Computed values

| compound | system | theory | remark | result |
|---|---|---|---|---|
| Mo(110)-(2×1) with 0.5 ML of O in threefold hollow sites | O atom (bonded to C; O-C 1.15 Å; one of 3 alike) of intact adsorbed W(CO)6, coverage 0.89 per nm² | r²SCAN on r²SCAN+rVV10 geometries | at best metastable, as a reacted form is lower; a charge-transfer final state, so the main line may lie higher | O Bader charge (core-hole state, incl. hole charge) -0.72 e; ΔN_Bader of the adsorbate (core-hole state minus ground state, overestimates charge transfer) 0.80 |
| additional O atom in a-MoN | in one cell, at the most stable site, with nearby atoms Mo 2.07, Mo 2.07, Mo 2.15, Mo 2.22 Å away | r²SCAN | a learned potential made the glass | net Bader charge of the oxygen atom -1.14 e; approximate partial volume of O 2.4 Å^3; maximum host-atom displacement d_max (found for molybdenum) 0.26 Å |